| compound | space group | system | measured | functional | remark | result |
|---|---|---|---|---|---|---|
| Al$_{2}$Cu$_{3}$Co$_{2}$ | R3m, no. 160 | +1% biaxial strain parallel to (0001), zero out-of-plane strain | - | EAM (force field) | - | E$_{strained}$ − E$_{unstrained}$ 1.531 meV per atom; average in-plane normal stress (+ tensile, − compressive) 1.897 GPa |
| ordered Hf$_{0.5}$Zr$_{0.5}$Si | Cmmm, no. 65 | - | - | DFT-PBE | - | E$_{f}$ -0.5 eV per atom |
| rutile MnF2 | P42/mnm | - | shear modulus = 29.99 GPa (rutile, 293 K, Hill average of single-crystal constants, pulse ultrasonic), ordered moment = 5 μB (rutile, for Mn), Poisson's ratio = 0.346 (rutile, 298 K, Hill average from single-crystal elastic constants, ultrasonic pulse), longitudinal speed of sound = 5.742 km/s (rutile, 293 K, Hill average of single-crystal constants, pulse ultrasonic) | DFT-PBE | - | modulus of rigidity (Hill average) 27.13 GPa; polycrystalline Young's modulus (Hill) 73.63 GPa; maximum atom-resolved spin moment 4.545 μB; VRH Poisson's ratio 0.357; polycrystalline P-wave velocity 5.655 km s⁻¹ |
| ordered Sn$_{0.625}$Ge$_{0.375}$ | P-43m, no. 215 | -2.4% (001) biaxial strain | - | DFT-PBEsol | - | D$_{calc}$ 5.739 g/cm³; mean nearest-neighbour distance 2.659 Å; shortest Sn–X distance (X in the first shell) 2.644 Å; d$_{max}$ from Sn to its first coordination shell 2.757 Å; (001) out-of-plane strain 2.302 % |
| ordered Ba$_{0.5}$Ca$_{0.5}$F$_{2}$ | R-3m, no. 166 | in the SrCaF$_{4}$ lattice | - | PBE+D3(BJ) | - | theoretical minimum direct band gap 7.185 eV |
| ordered PbZr$_{0.5}$Ti$_{0.5}$O$_{3}$ | I4/m, no. 87 | -1.5% (001) biaxial strain | - | DFT-PBEsol | - | cell parameter a 5.567 Å; c-axis lattice parameter 8.216 Å; D$_{calc}$ 8.471 g/cm³; mean nearest-neighbour distance 2.097 Å; shortest Pb–X distance (X in the first shell) 2.604 Å; d$_{max}$ from Pb to its first coordination shell 3.113 Å |
| Mn2FeCo | P4/mmm | -1% uniaxial strain along [001] | - | DFT-PBEsol | - | cell parameter a 2.798 Å; c-axis lattice parameter 5.537 Å; D$_{calc}$ 8.608 g/cm³; mean nearest-neighbour distance 2.409 Å; shortest Fe–X distance (X in the first shell) 2.404 Å; d$_{max}$ from Fe to its first coordination shell 2.404 Å |
| Cd2SSe | P-4m2 | - | - | LDA (VWN) | - | theoretical minimum direct band gap 0.555 eV |
| ordered BaZr$_{0.5}$Ti$_{0.5}$O$_{3}$ | Fm-3m, no. 225 | - | - | DFT-PBE | - | lowest zone-center optical phonon frequency (negative if imaginary) 83.16 cm-1 |
| Al$_{4}$InScN$_{6}$ | Cm, no. 8 | - | - | DFT-PBE | doubtful: it includes the strain energy of another functional's geometry | E$_{f}$ -1.2 eV per atom |
| BiLuLi$_{2}$S$_{4}$ | C2/m, no. 12 | - | - | HSE06@PBE | - | theoretical VBM–CBM gap 2.6 eV |
| nickel(IV) oxide | Fd-3m, no. 227 | - | - | DFT (LDA) | - | ΔE (vs. R-3m phase) -7.16 meV per atom |
| B2NP | R3m | +0.75% biaxial strain in the (0001) plane | - | PET-OMAD-S (machine-learned potential) | - | V/N 9 Å^3/atom |
| MnAuKS$_{2}$ | I-4m2, no. 119 | - | - | DFT-PBE | not the ground state; doubtful: it includes the strain energy of another functional's geometry | E$_{f}$ -0.5 eV per atom |
| Zr$_{2}$PbBaO$_{6}$ | Amm2, no. 38 | - | - | MACE-MPA-0 (machine-learned potential) | - | V/N 15 Å^3/atom |
| ZnCu$_{5}$ | P-3m1, no. 164 | - | - | DFT-PBE | - | DOS near E$_{F}$ (about ±0.2 eV) 0.295 states/eV per atom |
| Sn2GeSiO8 | I-4 | - | - | MACE-MPA-0 (machine-learned potential) | - | modulus of rigidity (Hill average) 48.82 GPa; polycrystalline Young's modulus (Hill) 135.0 GPa; c$_{11}$ 358.8 GPa; c$_{12}$ 202.7 GPa; c$_{13}$ 131.9 GPa; c$_{33}$ 196.9 GPa |
| alpha-quartz germanium oxide | - | - | - | PBE+D3(BJ) | - | electron band mass 0.41 mₑ |
| MgZnO2 | Cmmm | - | Mg0.5Zn0.5O (alloy): band gap = 4.5 eV (film, metastable solid solution) | DFT-r2SCAN | - | theoretical VBM–CBM gap 2.6 eV |
| WMo3S7Te | P3m1 | - | - | GFN1-xTB (tight binding) | - | V/N 18 Å^3/atom |
| Co$_{4}$Fe$_{9}$Mn$_{3}$ | Pmmm, no. 47 | -1.5% uniaxial strain parallel to [001] | - | DFT-PBEsol | - | net magnetic moment μ 2.0 Bohr magnetons per atom |
| Ge$_{3}$Sc$_{2}$Se$_{3}$Te$_{3}$ | C2/m, no. 12 | +0.8% uniaxial strain parallel to [001] | - | DFT-PBE | - | V/N 26 Å^3/atom |
| Sn$_{2}$Ni$_{3}$Sb$_{2}$ | C2/m, no. 12 | [010], [100] shear strain component = +2.25% | - | optB88-vdW | - | DOS near E$_{F}$ (about ±0.2 eV) 0.428 states/eV per atom |
| TaHf$_{2}$LaO$_{8}$ | I-4, no. 82 | - | - | DFT-PBEsol | - | V/N 12 Å^3/atom |